AgAuI2 (space group I-42d) was studied in r2SCAN+rVV10, where its electron effective mass equals 0.14 m_e. α-BeI$_{2}$ was studied in r2SCAN+rVV10, where its electron effective mass equals 0.89 m_e. Within r²SCAN, AgP$_{2}$ (space group P2$_{1}$/c) is found to have an electron effective mass of 0.46 m_e. PbBi$_{4}$Te$_{7}$ (space group P$\bar{3}$m1) was studied in r²SCAN, where its electron effective mass equals 0.29 m_e. In the lab, it shows an electron mass of 0.29 m_e (strongly degenerate n-type, plasma edge reflectivity). Within r2SCAN+D4, Ge$_{2}$TeI$_{2}$ (space group P$\bar{3}$m1) is found to have an electron effective mass of 0.79 m_e. YOBr (space group P4/nmm) was studied in r2SCAN+rVV10, where its electron effective mass equals 0.66 m_e. Within r²SCAN, Sn3Se2I2 (space group R-3m) is found to have an electron effective mass of 0.32 m_e. Within r²SCAN, In$_{4}$GeSiS$_{4}$ (space group P2$_{1}$/m) is found to have an electron effective mass of 0.25 m_e. SrGa2SnO6 (space group R-3) was studied in r²SCAN, where its electron effective mass equals 0.37 m_e. Ba2CdWO6 (space group R3) was studied in r²SCAN, where its electron effective mass equals 1.28 m_e. Within r2SCAN+D4, PtGeTe (space group Pca2$_{1}$) is found to have an electron effective mass of 0.51 m_e. CaLu$_{2}$Te$_{2}$Br$_{4}$ (space group C2/m) was studied in r2SCAN+rVV10, where its electron effective mass equals 0.73 m_e. Within r²SCAN, Li8PbO6 (space group R-3) is found to have an electron effective mass of 0.78 m_e. Within r²SCAN, orthorhombic PbBr$_{2}$ is found to have an electron effective mass of 0.78 m_e. Within r2SCAN+D4, α-GeTe (space group R3m) is found to have an electron effective mass of 0.20 m_e. TlAlO$_{2}$ (space group R32) was studied in r²SCAN, where its electron effective mass equals 0.62 m_e. BaIn$_{2}$Br$_{4}$ (space group Pmn2$_{1}$) was studied in r2SCAN+rVV10, where its electron effective mass equals 0.49 m_e. Within r²SCAN, Li$_{2}$Be$_{2}$SiTe$_{5}$ (space group C2) is found to have an electron effective mass of 0.97 m_e. Within r²SCAN, BaNb$_{2}$O$_{4}$ (space group Pbcm) is found to have an electron effective mass of 1.50 m_e. FeOCl-type ZrNCl was studied in r2SCAN+rVV10, where its electron effective mass equals 0.57 m_e. Within r2SCAN+rVV10, AgSbCl$_{6}$ (space group R$\bar{3}$) is found to have an electron effective mass of 0.78 m_e. LiMgCd3P3 (space group Cm) was studied in r²SCAN, where its electron effective mass equals 0.12 m_e. Ba2CaMoO6 (space group Fm-3m) was studied in r²SCAN, where its electron effective mass equals 0.93 m_e. YAgO$_{2}$ (space group R$\bar{3}$m) was studied in r²SCAN, where its electron effective mass equals 0.65 m_e. TlAsO$_{3}$ (space group Pma2) was studied in r²SCAN, where its electron effective mass equals 0.48 m_e. MgGa$_{2}$GeO$_{6}$ (space group R3) was studied in r²SCAN, where its electron effective mass equals 0.30 m_e. Within r²SCAN, calcite-type InBO$_{3}$ is found to have an electron effective mass of 0.46 m_e. Within r²SCAN, In$_{3}$AsS$_{3}$ (space group Amm2) is found to have an electron effective mass of 0.15 m_e. Within r2SCAN+rVV10, NaSnSb (space group P63mc) is found to have an electron effective mass of 0.24 m_e. Within r²SCAN, LiAgPdCl6 (space group P312) is found to have an electron effective mass of 1.00 m_e. Within r2SCAN+rVV10, spinel CdIn$_{2}$Se$_{4}$ is found to have an electron effective mass of 0.08 m_e. Experimentally, CdIn2Se4 (α, P-42m) has an electron mass of 0.15 m_e (300 K, thermoelectric power). Mn$_{2}$ZnAs$_{2}$ (space group P4$_{2}$/nmc) was studied in r²SCAN, where its electron effective mass equals 1.19 m_e.